{"compound": "Ta2CrRu", "space_group": "P4/mmm", "method": "DFT (r2SCAN)", "shear modulus [GPa]": 117, "E-modulus [GPa]": 305, "Poisson's ratio": 0.30, "volumetric mass density [g/cc]": 14.1, "modulus of hydrostatic compression [GPa]": 257, "universal anisotropy": 0.41}
{"compound": "tetragonal MgPt4Zn2Ge", "space_group": "P4/mmm", "method": "DFT (r2SCAN)", "shear modulus [GPa]": 63.9, "E-modulus [GPa]": 171, "Poisson's ratio": 0.34, "volumetric mass density [g/cc]": 14.2, "modulus of hydrostatic compression [GPa]": 178, "universal anisotropy": 0.46}
{"compound": "tetragonal Sc5MgIr4", "space_group": "P4/mmm", "method": "DFT (r2SCAN)", "shear modulus [GPa]": 48.5, "E-modulus [GPa]": 126, "Poisson's ratio": 0.30, "volumetric mass density [g/cc]": 9.46, "modulus of hydrostatic compression [GPa]": 96.2, "universal anisotropy": 2.1}
{"compound": "monoclinic Fe3NiAs4", "space_group": "Pm", "method": "DFT (r2SCAN)", "shear modulus [GPa]": 77.1, "E-modulus [GPa]": 184, "Poisson's ratio": 0.19, "volumetric mass density [g/cc]": 7.77, "modulus of hydrostatic compression [GPa]": 99.1, "universal anisotropy": 0.31}
{"compound": "rhombohedral SrMnF6", "space_group": "R-3", "method": "r2SCAN+U", "shear modulus [GPa]": 10.2, "E-modulus [GPa]": 25.4, "Poisson's ratio": 0.24, "volumetric mass density [g/cc]": 3.67, "modulus of hydrostatic compression [GPa]": 15.8, "universal anisotropy": 27, "measured": "SrMnF6 (BaGeF6 type, R-3m): density 4.43 g/cm³ (powder, X-ray density)"}
{"compound": "trigonal Ca3TeSe2", "space_group": "P-3m1", "method": "r2SCAN+rVV10", "shear modulus [GPa]": 33.5, "E-modulus [GPa]": 81.8, "Poisson's ratio": 0.22, "volumetric mass density [g/cc]": 4.05, "modulus of hydrostatic compression [GPa]": 49.2, "universal anisotropy": 0.41}
{"compound": "cubic Ba2ErSbO6", "space_group": "Fm-3m", "method": "DFT (r2SCAN)", "shear modulus [GPa]": 92.1, "E-modulus [GPa]": 229, "Poisson's ratio": 0.24, "volumetric mass density [g/cc]": 7.41, "modulus of hydrostatic compression [GPa]": 149, "universal anisotropy": 0.09}
{"compound": "Mn2CoRu", "space_group": "Imm2", "method": "DFT (r2SCAN)", "shear modulus [GPa]": 71.4, "E-modulus [GPa]": 186, "Poisson's ratio": 0.30, "volumetric mass density [g/cc]": 8.62, "modulus of hydrostatic compression [GPa]": 156, "universal anisotropy": 3.2}
{"compound": "rhombohedral YO (yttrium monoxide)", "space_group": "R-3m", "method": "DFT (r2SCAN)", "shear modulus [GPa]": 52.1, "E-modulus [GPa]": 135, "Poisson's ratio": 0.30, "volumetric mass density [g/cc]": 4.82, "modulus of hydrostatic compression [GPa]": 111, "universal anisotropy": 0.43}
{"compound": "monoclinic Mg4Ir2B3", "space_group": "C2/m", "method": "DFT (r2SCAN)", "shear modulus [GPa]": 55.1, "E-modulus [GPa]": 145, "Poisson's ratio": 0.32, "volumetric mass density [g/cc]": 6.66, "modulus of hydrostatic compression [GPa]": 127, "universal anisotropy": 2.4}
{"compound": "triclinic Li6CuB4O10", "space_group": "P1", "method": "DFT (r2SCAN)", "shear modulus [GPa]": 38.7, "E-modulus [GPa]": 96.4, "Poisson's ratio": 0.24, "volumetric mass density [g/cc]": 2.63, "modulus of hydrostatic compression [GPa]": 45.4, "universal anisotropy": 4.6}
{"compound": "BaCuO2", "space_group": "P63/mmc", "method": "DFT (r2SCAN)", "shear modulus [GPa]": 12.5, "E-modulus [GPa]": 34.9, "Poisson's ratio": 0.39, "volumetric mass density [g/cc]": 4.41, "modulus of hydrostatic compression [GPa]": 50.5, "universal anisotropy": 1.2, "measured": "BaCuO2 (Im-3m): bulk modulus 114 GPa"}